Calculated properties

With DFT (PBEsol), we obtain for orthorhombic ordered In0.75Al0.25P0.75As0.25 in Aem2 a cell parameter a of 8.240 Å, a b of 8.220 Å, a lattice parameter c of 11.61 Å, a ρ of 4.555 g/cm³, a mean nearest-neighbour (NN) spacing of 2.449 Å and a minimum first-shell distance around In of 2.539 Å.

Calculations on tetragonal Sn2FeNiSm in I-4m2 (at 2 gigapascals) with DFT (PBEsol) yield a total magnetic moment per atom of 1.59 Bohr magnetons per atom.

With DFT (r2SCAN), we obtain for TaCoNiSi2 in I-4m2 (remark: doubtful: it includes the strain energy of another functional's geometry) an enthalpy of formation of -0.44 eV/atom.

With PET-OMat-S (machine-learned potential), we obtain for tetragonal InTiN2 in P4/mmm (remark: without LO-TO splitting) a highest phonon wavenumber at q = 0 (without LO–TO splitting) of 507 cm-1.